Simulation summary

Crystal & Space group & Functional & Volume [Å³/atom] \\
\hline
AuAlSe2 & R-3m, rhombohedral & r²SCAN & 22.9 \\